According to r²SCAN, orthorhombic Au₆BaPd₆ (Immm) has a mean interband ε2 from 800 to 2500 nm of 36. According to r²SCAN+U, monoclinic Ca₃Na₂O₆Pu (C2/m) has a calculated least direct gap of 1.95 eV and a calculated band gap with spin-orbit coupling of 1.90 eV.